Calculated properties

HSEsol predicts that tetragonal FePt2Ni (space group P4/mmm, #123) (uniaxial strain ε = -2.25% along [001]) has a volume of 13.3 Å³ per atom. LDA predicts that cubic Ti4N (space group Pm-3m, #221) (lattice parameters set to Zr4N values) has a net magnetic moment of 0.00 μB per atom. r2SCAN gives Ge4As7N (space group R3) (on the lattice of Si4As7N) a lowest optical phonon at the zone centre (negative if imaginary) of 48.67 cm⁻¹. BLYP predicts that monoclinic niobium diphosphide (space group C2/m, #12) ((001) biaxial strain, ε = +1%) has a volume of 17.4 Å³ per atom. PBEsol predicts that BiScS3 (space group P21/m) has a calculated band gap of 1.50 eV. r2SCAN predicts that tetragonal tantalum digermanide (space group P4/nmm, #129) has a resistivity times mean free path, ρλ (along c) of 48.10 10⁻¹⁶ Ω m² and an energy relative to the P6222 structure of 65.77 meV/atom. r2SCAN gives Hf2GaC (space group R-3m) (+1.5% uniaxial strain along [11-20]) a volume of 16.3 Å³ per atom. PET-OMat-S (machine-learned potential) gives trigonal Ga7AlN4P4 (space group P3m1, #156) a volume of 15.9 Å³ per atom. r²SCAN+rVV10 predicts that ScPt2Pb (space group Fm-3m) has a volume of 18.6 Å³ per atom. r2SCAN predicts that orthorhombic strontium stannate (space group Cmcm, #63) (uniaxial strain ε = +0.8% along [100]) has an energy relative to the unstrained cell of 0.812 meV/atom and a uniaxial stress, positive in tension of 2.442 GPa. optB88-vdW predicts that tetragonal TiSnO4 (space group I-4m2, #119) has a volume of 13.3 Å³ per atom. r2SCAN gives orthorhombic Cd2ZnSe3 (space group Cmc21, #36) a formation energy of -0.78 eV per atom.